A neutral Al-on-Sc antisite (AlSc) (site 1 of 2) in Sc2In3AlN6 (space group No. 8) (supercell of 24 atoms) was studied in DFT (r2SCAN), where its average outward movement of the atoms coordinating the defect site equals -0.089 Å and its maximum host-atom displacement Δr_max equals 0.170 Å.